Crystal	Symmetry	System	Theory	Calculated energy band gap [eV]
Ta₅Nb₂Ni₆	-	slab model of the (101̄1) surface, ~8 Å thick, indexed on the ordered crystal's axes	HSE06 hybrid DFT	0.00
AuInBi	P6₃mc, no. 186	-	rMS-RPBEl	0.00